Relaxed structures from a DFT study of B on Al's site next to Li on Al's site in AlN (P63mc)

They can include metastable forms, forms that only their symmetry keeps from distorting, and reference structures, such as a clean host or a free molecule. Many lattices were held, and may come from another functional. Learned potentials proposed many of the starting structures, and made any amorphous part.

A supercell with the defect (34 Al, 1 B, 1 Li and 36 N atoms, charge -1, net moment 1 μB), relaxed in r2SCAN:
72
Lattice="-7.7678 -2.6908 -4.9789 7.7678 2.6908 -4.9789 4.6607 -8.0725 4.9789" pbc="T T T"
N -1.551 -0.9 -8.053
N 1.573 -0.898 -8.046
Al 0.007 -1.819 -7.481
N -1.575 -4.488 -5.588
N 1.585 -4.469 -5.555
N 4.653 -4.509 -5.568
N -3.104 -1.801 -5.614
N 0.037 -1.779 -5.556
N 3.248 -1.7 -5.51
N 4.642 0.695 -5.493
Al 1.563 -6.272 -4.971
Al 4.646 -6.311 -4.976
Al -3.115 -3.587 -5.001
Al 0.002 -3.588 -5.011
Al 3.138 -3.562 -4.971
Al -1.545 -0.915 -4.979
Al 1.584 -0.872 -4.971
Al 6.228 1.717 -4.972
B 4.605 -0.88 -4.931
N 4.646 -0.892 -3.28
N -4.653 -6.256 -3.063
N -1.558 -6.258 -3.058
N 1.55 -6.283 -3.08
N 4.654 -6.283 -3.072
N 7.783 -6.282 -3.063
N -3.12 -3.577 -3.124
N -0.017 -3.596 -3.075
N 3.113 -3.585 -3.089
N 6.207 -3.596 -3.066
N -1.578 -0.919 -3.074
N 1.557 -0.888 -3.09
N 7.759 -0.904 -2.961
Al -3.115 -7.176 -2.489
Al -0.001 -7.161 -2.481
Al 3.097 -7.185 -2.48
Al 6.214 -7.178 -2.491
Al -4.633 -4.463 -2.469
Al 1.551 -4.483 -2.453
Al 4.649 -4.488 -2.47
Al 7.775 -4.481 -2.482
Al -1.591 -4.445 -2.499
Al 0.002 -1.796 -2.456
Al 3.116 -1.787 -2.542
Al 6.214 -1.771 -2.544
Al 9.304 -1.779 -2.501
Al 4.662 0.883 -2.55
Al -3.109 -1.835 -2.45
N -1.537 -9.848 -0.575
N 3.109 -7.202 -0.579
N 6.212 -7.165 -0.592
N -0.021 -7.14 -0.576
N -1.996 -4.474 -0.575
N 1.652 -4.541 -0.62
N 4.681 -4.486 -0.573
N 7.783 -4.505 -0.579
N 10.847 -4.517 -0.58
N 3.122 -1.784 -0.634
N 0.008 -1.685 -0.626
Al 0.014 -8.958 0.001
Al -1.596 -6.283 0.036
Al 4.65 -6.282 0.005
Al 7.778 -6.319 0.012
Al 1.563 -6.248 0.005
Al 3.092 -3.587 -0.011
Al 6.22 -3.584 0.002
Al 1.546 -0.909 -0.013
Li 0.136 -3.504 0.052
N 1.558 -6.282 1.912
N 4.654 -6.286 1.91
N 7.758 -6.269 1.906
Al 3.097 -7.197 2.5
Al 6.211 -7.179 2.507

A supercell with the defect (34 Al, 1 B, 1 Li and 36 N atoms, charge -1, net moment 1 μB), relaxed in HSE06:
72
Lattice="-7.7678 -2.6908 -4.9789 7.7678 2.6908 -4.9789 4.6607 -8.0725 4.9789" pbc="T T T"
N -1.55 -0.9 -8.053
N 1.574 -0.897 -8.045
Al 0.008 -1.82 -7.48
N -1.575 -4.488 -5.589
N 1.586 -4.467 -5.553
N 4.652 -4.511 -5.568
N -3.104 -1.802 -5.615
N 0.038 -1.778 -5.554
N 3.255 -1.693 -5.506
N 4.641 0.685 -5.49
Al 1.564 -6.272 -4.97
Al 4.644 -6.313 -4.976
Al -3.116 -3.586 -5.003
Al 0.002 -3.587 -5.012
Al 3.139 -3.56 -4.97
Al -1.545 -0.915 -4.979
Al 1.585 -0.871 -4.971
Al 6.229 1.714 -4.972
B 4.59 -0.878 -4.932
N 4.645 -0.892 -3.289
N -4.653 -6.254 -3.062
N -1.558 -6.259 -3.058
N 1.55 -6.283 -3.079
N 4.654 -6.283 -3.072
N 7.784 -6.282 -3.062
N -3.121 -3.576 -3.127
N -0.018 -3.596 -3.075
N 3.114 -3.584 -3.088
N 6.208 -3.596 -3.067
N -1.578 -0.92 -3.073
N 1.557 -0.888 -3.09
N 7.76 -0.903 -2.961
Al 4.663 0.882 -2.552
Al -3.116 -7.177 -2.489
Al -0.001 -7.162 -2.481
Al 3.097 -7.186 -2.479
Al 6.214 -7.178 -2.492
Al -4.632 -4.462 -2.467
Al 1.552 -4.483 -2.452
Al 4.649 -4.488 -2.47
Al 7.776 -4.48 -2.482
Al -1.593 -4.447 -2.509
Al 0.002 -1.796 -2.455
Al 3.117 -1.786 -2.544
Al 6.215 -1.769 -2.546
Al 9.303 -1.777 -2.5
Al -3.11 -1.836 -2.449
N -1.536 -9.846 -0.574
N 3.109 -7.203 -0.578
N 6.212 -7.165 -0.592
N -0.022 -7.139 -0.575
N -2.012 -4.478 -0.58
N 1.653 -4.539 -0.619
N 4.681 -4.486 -0.572
N 7.784 -4.506 -0.578
N 10.845 -4.52 -0.579
N 3.122 -1.783 -0.635
N 0.01 -1.686 -0.625
Al 0.015 -8.958 0
Al -1.599 -6.29 0.037
Al 4.65 -6.282 0.005
Al 7.778 -6.32 0.012
Al 1.564 -6.247 0.005
Al 3.093 -3.587 -0.012
Al 6.221 -3.585 0.001
Al 1.546 -0.907 -0.013
Li 0.148 -3.496 0.057
N 1.559 -6.28 1.913
N 4.654 -6.286 1.911
N 7.758 -6.269 1.906
Al 3.096 -7.197 2.501
Al 6.211 -7.179 2.507

A supercell with the defect (34 Al, 1 B, 1 Li and 36 N atoms, charge -1, net moment 1 μB), relaxed in PBEsol:
72
Lattice="-7.7678 -2.6908 -4.9789 7.7678 2.6908 -4.9789 4.6607 -8.0725 4.9789" pbc="T T T"
N -1.552 -0.9 -8.054
N 1.576 -0.9 -8.046
Al 0.007 -1.814 -7.488
N -1.575 -4.488 -5.596
N 1.585 -4.465 -5.56
N 4.654 -4.51 -5.567
N -3.104 -1.802 -5.615
N 0.039 -1.783 -5.562
N 3.26 -1.693 -5.505
N 4.642 0.684 -5.487
Al 1.563 -6.27 -4.973
Al 4.647 -6.312 -4.975
Al -3.112 -3.587 -4.998
Al -0.001 -3.592 -5.011
Al 3.142 -3.556 -4.974
Al -1.545 -0.917 -4.981
Al 1.589 -0.872 -4.975
Al 6.221 1.713 -4.974
B 4.62 -0.884 -4.933
N 4.643 -0.891 -3.29
N -4.652 -6.254 -3.063
N -1.556 -6.253 -3.055
N 1.55 -6.281 -3.08
N 4.654 -6.284 -3.071
N 7.785 -6.282 -3.061
N -3.117 -3.577 -3.122
N -0.018 -3.597 -3.079
N 3.111 -3.585 -3.089
N 6.205 -3.599 -3.065
N -1.577 -0.921 -3.075
N 1.555 -0.889 -3.091
N 7.754 -0.907 -2.965
Al 6.2 -1.775 -2.551
Al 4.66 0.879 -2.551
Al -3.112 -7.174 -2.488
Al -0.002 -7.16 -2.48
Al 3.096 -7.184 -2.48
Al 6.215 -7.177 -2.493
Al -4.627 -4.463 -2.462
Al 1.549 -4.48 -2.452
Al 4.648 -4.489 -2.47
Al 7.773 -4.48 -2.482
Al -1.59 -4.442 -2.466
Al 0.002 -1.799 -2.463
Al 3.118 -1.785 -2.545
Al 9.309 -1.782 -2.509
Al -3.109 -1.836 -2.445
N -1.536 -9.853 -0.572
N 3.108 -7.202 -0.578
N 6.211 -7.164 -0.593
N -0.023 -7.139 -0.574
N -1.974 -4.453 -0.553
N 1.639 -4.532 -0.612
N 4.679 -4.485 -0.57
N 7.784 -4.506 -0.576
N 10.848 -4.521 -0.579
N 3.125 -1.784 -0.636
N 0.007 -1.693 -0.626
Al 0.015 -8.956 0.001
Al -1.597 -6.259 0.031
Al 4.65 -6.281 0.005
Al 7.78 -6.32 0.011
Al 1.561 -6.249 0.004
Al 3.091 -3.585 -0.011
Al 6.221 -3.581 0.005
Li 0.097 -3.523 0.031
Al 1.552 -0.914 -0.012
N 1.559 -6.284 1.913
N 4.655 -6.286 1.912
N 7.757 -6.269 1.908
Al 3.098 -7.199 2.499
Al 6.211 -7.18 2.508

A supercell with the defect (34 Al, 1 B, 1 Li and 36 N atoms, charge -1, net moment 1 μB), relaxed in RPBE:
72
Lattice="-7.7678 -2.6908 -4.9789 7.7678 2.6908 -4.9789 4.6607 -8.0725 4.9789" pbc="T T T"
N -1.552 -0.899 -8.054
N 1.575 -0.901 -8.046
Al 0.007 -1.817 -7.489
N -1.574 -4.487 -5.594
N 1.585 -4.465 -5.561
N 4.656 -4.509 -5.567
N -3.104 -1.802 -5.614
N 0.04 -1.783 -5.562
N 3.259 -1.695 -5.506
N 4.643 0.687 -5.488
Al 1.563 -6.269 -4.973
Al 4.647 -6.311 -4.976
Al -3.113 -3.587 -4.998
Al 0 -3.591 -5.01
Al 3.14 -3.557 -4.975
Al -1.545 -0.917 -4.982
Al 1.589 -0.873 -4.975
Al 6.223 1.714 -4.975
B 4.621 -0.882 -4.931
N 4.644 -0.891 -3.285
N -4.653 -6.255 -3.063
N -1.556 -6.253 -3.054
N 1.55 -6.28 -3.08
N 4.654 -6.284 -3.071
N 7.785 -6.282 -3.061
N -3.117 -3.577 -3.121
N -0.017 -3.597 -3.078
N 3.111 -3.585 -3.088
N 6.206 -3.598 -3.064
N -1.577 -0.92 -3.075
N 1.555 -0.889 -3.091
N 7.753 -0.908 -2.975
Al 4.661 0.88 -2.55
Al -3.113 -7.174 -2.489
Al -0.001 -7.16 -2.48
Al 3.096 -7.184 -2.48
Al 6.215 -7.178 -2.493
Al -4.629 -4.464 -2.464
Al 1.549 -4.481 -2.451
Al 4.648 -4.488 -2.47
Al 7.773 -4.481 -2.482
Al -1.587 -4.441 -2.473
Al 0.002 -1.799 -2.46
Al 3.118 -1.785 -2.544
Al 6.203 -1.774 -2.549
Al 9.306 -1.781 -2.51
Al -3.109 -1.835 -2.445
N -1.536 -9.853 -0.571
N 3.108 -7.202 -0.578
N 6.211 -7.164 -0.593
N -0.022 -7.139 -0.573
N -1.964 -4.452 -0.554
N 1.632 -4.531 -0.611
N 4.678 -4.485 -0.569
N 7.783 -4.506 -0.576
N 10.848 -4.52 -0.579
N 3.123 -1.784 -0.635
N 0.006 -1.7 -0.623
Al 0.015 -8.957 0.001
Al -1.594 -6.263 0.033
Al 4.65 -6.281 0.005
Al 7.78 -6.319 0.011
Al 1.561 -6.248 0.004
Al 3.087 -3.586 -0.012
Al 6.221 -3.581 0.005
Li 0.091 -3.527 0.029
Al 1.548 -0.915 -0.013
N 1.559 -6.283 1.913
N 4.655 -6.285 1.912
N 7.757 -6.268 1.908
Al 3.098 -7.198 2.499
Al 6.211 -7.18 2.508
